Simulation summary

PET-OMat-S (machine-learned potential) gives rocksalt SrSe (space group Fm-3m, cubic) (remark: without LO-TO splitting) a highest zone-center phonon of 126 cm-1. Experimentally, it has a zone-centre TO phonon of 141 cm⁻¹.

PBE0 predicts that Ba2GdSbO6 (space group Fm-3m) has a largest spin moment on one atom of 6.835 μB.

DFT (PBEsol) predicts that monoclinic MnFePd₃Ni₃ (space group P2/m, monoclinic) has a lattice constant a of 5.187 Å, a lattice constant b of 3.707 Å, a lattice constant c of 5.205 Å, a density of 10.05 g/cm³, a mean distance to the nearest neighbour of 2.556 Å and a β of the conventional cell of 90.49 °.

GFN1-xTB (tight binding) predicts that trigonal TaW₂MoSe₈ (space group P3m1, trigonal) has a volume of 19.0 Å³/atom.

DFT (PBEsol) predicts that orthorhombic Cu₂HOI (space group Pnma, orthorhombic) (at 16 GPa) has a volume of 12.0 Å³/atom.

r²SCAN+D3(BJ) gives 4H-SnS₂ a volume of 22.9 Å³/atom.

r2SCAN meta-GGA predicts that cubic MnRhAuSn (space group F-43m, cubic) (at 15 GPa) has a calculated band gap of 0.00 eV.

HSE06@PBE predicts that trigonal W₄S₃Se₅ (space group P3m1, trigonal) (+1.5% uniaxial strain along [0001]) has a calculated smallest direct gap of 1.424 eV.

SevenNet-0+D3(BJ) (machine-learned potential) predicts that orthorhombic GaSBr (space group Pmmn, orthorhombic) (-3.6% uniaxial strain along [010]) has a volume of 23.4 Å³/atom.

DFT (PBE) gives tetragonal HfO₂ (space group P4₂/nmc, tetragonal) (-1% uniaxial strain along [001]) an energy relative to the unstrained cell of 1.214 meV/atom and a uniaxial stress, positive in tension of -2.863 GPa.

DFT-LDA gives VWN (space group Cm) a volume of 11.0 Å³/atom.

DFT (PBEsol) predicts that cubic Sr₂ZrSnO₆ (space group Fm-3m, cubic) has a lowest optical phonon at the zone centre (negative if imaginary) of -168.9 cm⁻¹.